DD-r2SCAN run on β-Ga2O3 [C2/m], Se on O's site, on the O site with 4 Ga neighbours at a mean 2.01 Å, net spin 0 μB at charge +4 and 1 μB at charge +3, in a metastable form at charge +3 (remark: it has rearranged away from the named sites; one charge is never the lowest (negative U); an unsure charge correction; the host also self-traps holes; such values missed their lab check) finished: vertical emission energy for radiative hole capture at charge state +3 = 0.75 eV